Simulation summary

Crystal; Space group; System; Functional; Remark; Result
Al5PtTi4; P4/mmm, No. 123; -; PET-OMat-S (machine-learned potential); without LO-TO splitting; maximum zone-center phonon frequency (no LO-TO splitting) 318 cm-1
ordered Mg2Si0.75Ge0.25O4; Pm, No. 6; -; revTPSS; -; "threshold energy for strong absorption (10 per micrometer) 5.486 eV; reflectivity R(λ = 589 nm) 7.261 %; real refractive index (589 nm) 1.738; extinction coefficient at 589 nm 0.000; real refractive index (193 nm) 1.960; extinction coefficient at 193 nm 0.251"
Ni2PtFe2Mn; P4mm, No. 99; -; DFT-PBEsol; doubtful; "lattice parameter along the a axis 2.617 Å; lattice parameter c 10.46 Å; theoretical density 11.11 g/cm³; mean nearest-neighbor separation 2.504 Å; minimum distance from Pt to its nearest neighbors 2.617 Å; d_max from Pt to its first coordination shell 2.682 Å"
Ba2PbTe3; P-3m1; +2% biaxial strain in the (0001) plane; DFT (r2SCAN); -; cell volume per atom 41.7 Å³/atom
RuIrNi3Al5; P-1; P-1 order with 33% unlike pairs; hybrid DFT (HSE06); -; calculated band gap 0.00 eV
Ba2Ge2AsP3; C2; +1.6% uniaxial strain along [001], other dimensions held; PET-OMat-S (machine-learned potential); -; "strain-induced change in total energy 2.012 meV/atom; uniaxial stress (+ tensile, − compressive) 1.457 GPa"
ordered Hf0.6Zr0.4O2; R-3m, No. 166; -; DFT (r2SCAN); -; calculated band gap 4.01 eV
La4CoBiSb; Amm2; -; MACE-MPA-0 (machine-learned potential); -; cell volume per atom 30.0 Å³/atom
RuSmGe; P4/nmm, No. 129; on the lattice of SmFeGe; N12; -; "DOS within ~0.2 eV of EF 2.518 states/eV per atom; DOS spin polarization near EF 80.17 %; maximum local spin moment 5.570 μ_B"
Sn2HfS6; -; 2D sheet; HSE06@PBE; -; calculated minimum direct band gap 2.442 eV
Sn4Ti6Zr; R-3m, No. 166; -1% biaxial strain in the (0001) plane; PET-MAD-S 1.6 (machine-learned potential); -; "strain-induced change in total energy 2.879 meV/atom; average in-plane normal stress (+ tensile, − compressive) -2.447 GPa"
Sr4Ti3O10; I4/mmm; at 9 GPa; DFT (r2SCAN); -; CBM effective mass 0.63 m_0
Hg4Se3S; Pm; -; HSE06+D3(BJ); doubtful: the cells may differ in a second way, such as a distortion that only some of them made, so their differences needn't come from the stated change; reflectivity R(λ = 589 nm) 25.74 %
Mg2MnWO6; P21/c; spins alternating (001) planes; PBEsol+SOC; -; "maximum local spin moment 4.271 μ_B; maximum absolute local orbital moment 0.017 μ_B"
ordered TaSe0.25S2.75; Pm, No. 6; -2% biaxial strain in the (010) plane; r2SCAN+D3(BJ); -; "strain-induced change in total energy 7.183 meV/atom; average in-plane normal stress (+ tensile, − compressive) -3.143 GPa"
Mo2ZrO8; P-3m1, No. 164; -; AK13; -; directionally averaged hole effective mass (harmonic mean) 5.215 m_0
ordered BaZnGe0.5Sn0.5; P-6m2, No. 187; +3% uniaxial strain along [0001], other dimensions held; SevenNet-l3i5 (machine-learned potential); -; "strain-induced change in total energy 3.420 meV/atom; uniaxial stress (+ tensile, − compressive) 1.192 GPa"
W5Ti4Al; P4/mmm, No. 123; -; hybrid DFT (HSE06); doubtful; "longitudinal acoustic velocity (polycrystalline average) 4.710 km/s; polycrystalline shear wave velocity 2.137 km/s; Debye temperature from elastic constants 286.3 K"
BeMg5SSe5; R3, No. 146; -; DFT (LDA); -; CBM effective mass 0.19 m_0
C12H4I4Se2S4; P-1, No. 2; at 2 GPa; r2SCAN+rVV10; -; "d_max from S to its first coordination shell 1.717 Å; relative volume change -8.547 %"
Hf3Ge2; P4/mbm, No. 127; at 5 GPa; DFT (r2SCAN); -; cell volume per atom 18.1 Å³/atom
SnBa2Te3; C2/c, No. 15; +1.5% biaxial strain in the (001) plane; GLLB-SC; -; calculated band gap 2.99 eV
InGeP; P3m1, No. 156; +1.5% biaxial strain in the (0001) plane; r2SCAN+D3(BJ); -; calculated band gap 0.22 eV
Be3Cd2Te5; I-4m2, No. 119; -; hybrid DFT (HSE06); -; "calculated minimum direct band gap 2.523 eV; directionally averaged hole effective mass (harmonic mean) 0.290 m_0"
Sn2SiGe2; Cm; -; PET-OMAD-S (machine-learned potential); without LO-TO splitting; maximum zone-center phonon frequency (no LO-TO splitting) 357 cm-1
NiPd4Co5; P3m1, No. 156; +2% uniaxial strain along [1-100]; DFT (r2SCAN); -; magnetization M 1.16 μB per atom
ScIn2Se4; Imma; -; DFT (r2SCAN); -; formation energy from the elements -1.06 eV atom⁻¹
PtFe2Mn; I-4m2, No. 119; on the lattice of MoFe2Pt; DFT-PBEsol; doubtful; magnetization M 1.83 μB per atom
ordered Ta0.5Nb0.5Mo; Pmmm, No. 47; -1% biaxial strain in the (010) plane; DFT (r2SCAN); -; lowest ω_opt(Γ) (< 0 if imaginary) 161.0 cm-1
PbCdK2; Cmcm, No. 63; -; optB88-vdW; -; lowest ω_opt(Γ) (< 0 if imaginary) 40.65 cm-1
Na2AlBO4; I-4; -; DFT (r2SCAN); -; cell volume per atom 10.3 Å³/atom
cubic PbVO3; Pm-3m; -; DFT-PBEsol; -; DOS within ~0.2 eV of EF 0.357 states/eV per atom